Simulation summary

Formula, Symmetry, System, Method, Remark, Result
a-In–Ga–Zn–O with cation ratio In:Ga:Zn = 2:3:1, -, "O atom (bonded to 2 In, 1 Ga and 1 Zn; 2.80 Å from the defect) at an O vacancy holding one H (charge -1; as H on metal; the missing O was bonded to 1 In and 2 Ga; nearest metals Ga at 1.8 Å, Ga at 1.8 Å, In at 2.1 Å, Ga at 3.6 Å and Ga at 3.6 Å)", HSE06 on r2SCAN geometries, "such values missed their lab check; a learned potential made the glass; it may ionize in a larger cell; metals trap two of the electrons, and in HSE06 such forms are almost never as stable as charge +1", quadrupole coupling C_Q of ¹⁷O 3.16 MHz
gas-phase EI fragmentation SnO(OH)2 + e⁻ → [Sn(OH)2]⁺ + O + 2e⁻, -, -, ωB97M-V//ωB97X-D3(BJ), not checked against measurements, thermochemical threshold energy at 0 K 11.77 eV
Cl interstitial in 5:1:6 (In:Ga:Zn) amorphous In-Ga-Zn oxide, -, "site average, E_F at the conduction-band edge, referenced to ½Cl2", r²SCAN, a learned potential made the glass; not checked against measurements, formation energy (charge -1) -0.58 eV
amorphous Al2O3 with 7.2 F per nm², -, "F atom (bonded to B) of intact adsorbed BF3, coverage 0.90 per nm²", r2SCAN ΔSCF on r2SCAN+rVV10 geometries, "not checked against measurements; one small patch, and a learned potential made the glass; the surface is metastable, as it has a lower form; a bond of the surface opens", core-level F 1s binding-energy shift (relative to F bonded to B in gaseous BF3) -2.10 eV; initial-state part of the F 1s shift (relative to F bonded to B in gaseous BF3) -0.84 eV; final-state (screening) part of the F 1s shift (relative to F bonded to B in gaseous BF3) -1.26 eV
gas-phase dissociation Ti(OiPr)3 → Ti(OiPr)2 + OiPr, -, -, ωB97M-V//ωB97X-D3(BJ), not checked against measurements, bond dissociation energy at 0 K 4.66 eV
2-atom rhenium nucleus on the surface of monolayer WSe2, -, unreacted adsorbed state, r2SCAN+rVV10, this method missed its lab check; rests on an intact structure that is metastable against reacting with the surface, energy of the heaped or upright form less the flat-lying form -0.66 eV
β-Si3N4, P63/m, "C on N's site, 2c (on the threefold axis) N site, neutral, 1 unpaired electron, 1e20 defects/cm³, 300 K, relaxation-time approximation", PBEsol (partly with r2SCAN force constants) + T-matrix and Boltzmann transport, the same calculation in r2SCAN missed its lab check; leaves out scattering by the defect's spin or reorientation; this method makes the pure crystal's conductivity far too high, phonon frequency (below which 50% of the heat is carried) 4.5 THz; phonon mean free path (below which 50% of the heat is carried) 220 nm
α-cristobalite SiO2(101) with a single-silanol density of 4.9 nm⁻², -, "band of the O-H stretch of weakly hydrogen-bonded OH bonded to Si (2 modes per cell) at the reacting site before the step O-H* + HfBr4 → O-HfBr3* + HBr, 1.6 nm² supercell", rev-vdW-DF2, -, mean length of the stretching bonds 0.981 Å